Computed values

Ag₃PdZn₂Si₄ in C2
functional: PET-OMAD-S (machine-learned potential)
remark: doubtful: the cell and its end members may not have kept one structure
enthalpy of mixing ΔH_mix from the C2/m end members Pd₂ZnSi₂ and Ag₂ZnSi₂: -1.178 meV per atom